Calculated properties

Au₃In₅Y₂ (Cmc2₁) by DFT (r2SCAN) -> average volume of yttrium atoms by Bader partitioning 17.0 Å^3, average volume of gold atoms by Bader partitioning 27.3 Å^3, average volume of indium atoms by Bader partitioning 22.1 Å^3
In₂SbSnTe₄ (P2/m) by r²SCAN+rVV10 -> λ at the reflectance dip 700 nm, reflectance at the local minimum of the reflection spectrum 63 %
Co₂InSbTa₂ (I4̄2d) by DFT (r2SCAN) -> shear modulus 92.5 GPa, elastic modulus 236 GPa, Poisson ratio (ν) 0.28, ρ 11.5 g/cm³, bulk modulus 177 GPa, universal anisotropy 0.15
MnZr(BO3)2 (R-3) by r²SCAN+U -> CBM effective mass 4.00 m₀
FeMg₃Rh₄ (Pmmm) by DFT (r2SCAN) -> Fe 3d partial density of states at the Fermi level per eV per Fe atom 0.26, Rh 4d partial density of states at the Fermi level per eV per Rh atom 0.34
PbCuHgO4 (Imma) by r²SCAN+U -> average volume of lead atoms by Bader partitioning 13.9 Å^3, average volume of copper atoms by Bader partitioning 10.1 Å^3, average volume of mercury atoms by Bader partitioning 20.3 Å^3, average volume of oxygen atoms by Bader partitioning 13.1 Å^3
BaNi2N4 (Cmmm) by hybrid DFT (HSE06) -> calculated bandgap 0.00 eV
KNbS₆ (Cc) by DFT (r2SCAN) -> EFG V_zz (K) 1.10 ×10²¹ V/m², η_Q(K) 0.60, magnitude of the K quadrupole coupling constant 1.60 MHz, frequency of the uppermost K NQR line 0.848 MHz, EFG V_zz (Nb) 3.38 ×10²¹ V/m², η_Q(Nb) 0.69
V2FeRuAs2 (Pm) by DFT (r2SCAN) -> first-neighbor distance r(V–Fe) 2.33 Å, first-neighbor distance r(Fe–As) 2.35 Å, first-neighbor distance r(V–Ru) 2.44 Å
Ac₂CdCl₈ (C2/m) by hybrid DFT (HSE06) -> calculated smallest direct gap 5.16 eV, calculated band gap with SOC 5.08 eV, calculated smallest same-k valence-to-conduction gap with SOC 5.14 eV
PdS₈V₄ (P6₃/mmc) by DFT (r2SCAN) -> 4d-projected electron count per Pd site in the occupied bands 8.8, occupied Pd 4d band center relative to the Fermi level -3.52 eV, 3d-projected electron count per V site in the occupied bands 3.9, occupied V 3d band center relative to the Fermi level -2.48 eV, 3p-projected electron count per S site in the occupied bands 4.4, occupied S 3p band center relative to the Fermi level -3.87 eV
CaCuLa (I4mm) by r²SCAN+rVV10 -> mean net atomic charge of Ca from Bader analysis 1.15 e, mean net atomic charge of La from Bader analysis 0.47 e, mean net atomic charge of Cu from Bader analysis -1.62 e